First-principles data

Q: What does r2SCAN+rVV10 give for PbZr4S7 (R-3m)?
A: The net magnetization is 0.0 μB per atom.

Q: What does r2SCAN+U give for Cu2Be4O5 (C2)?
A: The net magnetization is 0.0 μB per atom.

Q: What does r²SCAN give for CuNbMoO6 (Cm)?
A: The net magnetization is 0.0 μB per atom.

Q: What does rev-vdW-DF2 give for rhombohedral Si₂Te₃ (R-3m)?
A: The net magnetization is 0.0 μB per atom.

Q: What does r2SCAN+rVV10 give for Y3Au3BiSb3 (R3c)?
A: The net magnetization is 0.0 μB per atom.

Task: estimate the r2SCAN+rVV10 result for hexagonal strontium platinum antimonide (SrPtSb) (P-6m2).
Answer: net magnetization 0.0 μB per atom

Task: estimate the r2SCAN+rVV10 result for rhombohedral osmium gallium germanide (Os₄GaGe₃) (R3).
Answer: net magnetization 0.0 μB per atom

Q: What does r2SCAN+U give for triclinic CrLi₆Mg₃O₁₂Si₂ (P1) (remark: the magnetic order is undecided)?
A: The net magnetization is 0.1 μB per atom.

Q: What does r2SCAN+rVV10 give for rhombohedral zinc tin oxide (ZnSn₇O₈) (R3)?
A: The net magnetization is 0.0 μB per atom.

Q: What does r2SCAN+rVV10 give for monoclinic Se₂TeZn₃ (Cc)?
A: The net magnetization is 0.0 μB per atom.

Task: estimate the r2SCAN+rVV10 result for MgTe2 (Pnnm).
Answer: net magnetization 0.0 μB per atom

Task: estimate the r²SCAN result for monoclinic titanium tin fluoride (TiSnF₆) (Cc).
Answer: net magnetization 0.0 μB per atom

Q: What does r2SCAN+U give for cubic yttrium copper oxide (YCu₃O₃) (Im-3)?
A: The net magnetization is 0.0 μB per atom.

Task: estimate the r2SCAN+U result for monoclinic copper mercury oxide (CuHgO₂) (P2₁/c).
Answer: net magnetization 0.0 μB per atom

Q: What does r2SCANh give for monoclinic CdGeK₂S₂SeTe (Cm)?
A: The net magnetization is 0.0 μB per atom.

Task: estimate the r²SCAN result for tetragonal AsHf₄Si₃Te₄ (P-42m).
Answer: net magnetization 0.0 μB per atom

Task: estimate the r2SCAN+rVV10 result for orthorhombic S₄Te₂W₃ (Fmm2).
Answer: net magnetization 0.0 μB per atom

Task: estimate the r²SCAN result for monoclinic lanthanum tantalum vanadium oxide (La₃TaV₂O₁₂) (C2/c).
Answer: net magnetization 0.0 μB per atom

Task: estimate the HSE06+D3 result for Cd3ZnTe4 (I-42m).
Answer: net magnetization 0.0 μB per atom

Task: estimate the HSE06+D3 result for Zn2MnO3 (Cmc21).
Answer: net magnetization 0.0 μB per atom

Q: What does r²SCAN give for ZnAl2Zr7N11 (P31m)?
A: The net magnetization is 0.0 μB per atom.

Q: What does r²SCAN give for La2NiTiO6 (P-1)?
A: The net magnetization is 0.0 μB per atom.

Task: estimate the r²SCAN result for triclinic B₂Ge₂O₇ (P-1).
Answer: net magnetization 0.0 μB per atom

Q: What does r²SCAN give for trigonal lutetium zirconium titanium nitride (Lu₅Zr₂TiN₈) (P-3m1)?
A: The net magnetization is 0.0 μB per atom.

Q: What does r²SCAN give for hexagonal rubidium potassium oxide (Rb₂K₄O) (P-6m2)?
A: The net magnetization is 0.0 μB per atom.

Task: estimate the r²SCAN result for cubic intermetallic LiSc₂Ag (F-43m).
Answer: net magnetization 0.0 μB per atom

Task: estimate the r²SCAN result for monoclinic CdO₈Sn₂Te (C2/m).
Answer: net magnetization 0.0 μB per atom

Task: estimate the r²SCAN result for cubic intermetallic Au₄Al₃ (Im-3m).
Answer: net magnetization 0.0 μB per atom

Q: What does r²SCAN give for tetragonal calcium zinc silicide (CaZn₉Si₂) (I4₁/amd)?
A: The net magnetization is 0.0 μB per atom.

Task: estimate the r2SCAN+rVV10 result for orthorhombic rubidium lead fluoride (RbPbF₃) (Amm2).
Answer: net magnetization 0.0 μB per atom

Task: estimate the r²SCAN result for orthorhombic calcium lead zirconium oxide (CaPbZr₂O₆) (Pmc2₁).
Answer: net magnetization 0.0 μB per atom

Q: What does r²SCAN give for Ni5Ge3 (P-62m)?
A: The net magnetization is 0.0 μB per atom.